Calculated properties

amorphous indium zinc oxide with an atomic In:Zn ratio of 1:3, O atom (bonded to 2 In and 2 Zn; 3.40 Å from the defect) at interstitial H (charge -1; as H on metal; nearest metals Zn at 1.6 Å, Zn at 2.4 Å, Zn at 2.4 Å, Zn at 2.7 Å and Zn at 3.2 Å) | r2SCAN meta-GGA (remark: not checked against measurements; a learned potential made the glass; usually not the lowest form at this charge; includes a lasting rearrangement of the glass; without the cell's charged background, about 0.2 eV higher per unit of positive charge; with the core hole its sign may differ) | initial-state O 1s binding-energy shift (relative to its element's mean in the defect-free film): 0.25 eV | initial-state O 1s binding-energy shift (relative to the same atom without the defect): 0.06 eV
thermal-mode ALD of CoSi2, step 1 CoH(PF3)4, step 2 SiH4, on the CoSi2(110) growth surface with both Co and Si in the terminating layer, doses: 10 Pa for 2 s then 100 Pa for 10 s, with 5 s purges | a mean-field microkinetic model on r2SCAN+rVV10//rev-vdW-DF2 (worse than guessing on published processes) (remark: this model missed its lab check; growth from the precursor alone may be false; some by-products' volatility is assumed; no growth of CoSi2, with solid SiP favoured; that may be false, as this functional puts deposition too far uphill) | net Co growth per cycle (100 °C): 0.00 atoms/nm² | net Si growth per cycle (100 °C): 0.00 atoms/nm² | net Co growth per cycle (200 °C): 0.00 atoms/nm² | net Si growth per cycle (200 °C): 0.00 atoms/nm² | net Co growth per cycle (300 °C): 0.00 atoms/nm² | net Si growth per cycle (300 °C): 0.00 atoms/nm²
gallium nitride, Mn_{Ga}–Vac_{N} pair, charge -1, spin 2, about C1 symmetry, nucleus: Mn with 3 N at 2.10 to 2.14 Å, part of the defect and with the most spin | PBEsol on HSE06 geometries (remark: not checked against measurements; may be spin-contaminated) | quadrupole coupling eQVzz/h of ⁵⁵Mn: -37.7 MHz
sinoite (disilicon dinitride oxide), Al_{Si}–P_{Si} pair, global-minimum configuration found for each charge state | DD-r2SCAN (remark: not checked against measurements) | transition level above valence band (+1/0): 1.10 eV | pressure coefficient of the transition level's height above the valence band (+1/0): 14 meV/GPa | pressure coefficient of the transition level's depth below the conduction band (+1/0): 49 meV/GPa